First-principles data

- Re$_8$RuAl$_2$Si$_3$ (P4mm): DFT (r2SCAN) energy relative to competing phases 8 meV per atom, total DOS at the Fermi energy 0.29 per eV per atom
- SrTiCl$_6$ (P1): r2SCAN+rVV10 energy relative to competing phases 40 meV per atom
- TcIr$_2$ (Cmcm): DFT (r2SCAN) energy relative to competing phases 9 meV per atom, cohesive energy of the solid 7.08 eV per atom, total DOS at the Fermi energy 0.58 per eV per atom
- Na5CaSnSb (R3m): r2SCAN+rVV10 energy relative to competing phases 11 meV per atom
- Zr$_3$Po$_3$Cl$_{14}$ (P2): HSE06+D3 energy relative to competing phases 27 meV per atom
- CuSiPS (Pmn21): DFT (r2SCAN) energy relative to competing phases 20 meV per atom, cohesive energy of the solid 4.14 eV per atom
- Ca$_2$(CN$_2$)F$_2$ (P2$_1$/m): hybrid DFT (HSE06) energy relative to competing phases 37 meV per atom
- LiNb$_2$Se$_4$ (P-3m1): r2SCAN+D4 energy relative to competing phases 25 meV per atom
- SrVSbO6 (P312): DFT (r2SCAN) energy relative to competing phases 82 meV per atom
- NaLi$_2$PH$_2$ (Pmc2$_1$): r2SCAN+rVV10 energy relative to competing phases 36 meV per atom
- caesium triiodide (CsI$_3$) (Pnma): r2SCAN+rVV10 energy relative to competing phases -13 meV per atom
- sodium metaborate (NaBO$_2$) (R-3c): DFT (r2SCAN) energy relative to competing phases -27 meV per atom
- Ge$_2$SiO$_4$(BO$_3$) (P1): r2SCAN+rVV10 energy relative to competing phases 129 meV per atom
- HfCdBi (P4/nmm): DFT (r2SCAN) energy relative to competing phases -6 meV per atom, total DOS at the Fermi energy 0.40 per eV per atom
- YZnPS (P3m1): DFT (r2SCAN) energy relative to competing phases 8 meV per atom
- LaPSeS$_3$ (P2$_1$/c): r2SCAN+rVV10 energy relative to competing phases 26 meV per atom
- Na3VO4 (P21): DFT (r2SCAN) energy relative to competing phases 13 meV per atom
- Y2Se2S (Cmcm): r2SCAN+rVV10 energy relative to competing phases -5 meV per atom
- Na2ZnGaH2 (R3m): DFT (r2SCAN) energy relative to competing phases 77 meV per atom
- RbSrSb (Pnma): HSE06+D3 energy relative to competing phases -34 meV per atom
- Ti2NbGa (Cmcm): DFT (r2SCAN) energy relative to competing phases -9 meV per atom
- ZnAu2O4 (C2/c): DFT (r2SCAN) energy relative to competing phases 9 meV per atom
- PtGeO$_4$ (Fdd2): DFT (r2SCAN) energy relative to competing phases 1 meV per atom
- Bi$_2$MgHfO$_6$ (P2$_1$/c): DFT (r2SCAN) energy relative to competing phases 48 meV per atom
- Mg$_4$HgO$_5$ (R-3m): DFT (r2SCAN) energy relative to competing phases 24 meV per atom
- PdIBr (P2$_1$/c): r2SCAN+rVV10 energy relative to competing phases -5 meV per atom
- ScC$_2$O$_3$ (P-1): r2SCAN+rVV10 energy relative to competing phases 270 meV per atom
- Tc$_2$BH (P6$_3$/mmc): DFT (r2SCAN) energy relative to competing phases 15 meV per atom
- CsAlSiS4 (C2): r2SCAN+rVV10 energy relative to competing phases 29 meV per atom
- TlC$_2$O$_2$ (C2/m): DFT (r2SCAN) energy relative to competing phases 299 meV per atom
- WOBr3 (P-1): r2SCAN+rVV10 energy relative to competing phases -15 meV per atom
- YBr$_4$O(ClO$_2$) (Pc): r2SCAN+rVV10 energy relative to competing phases 256 meV per atom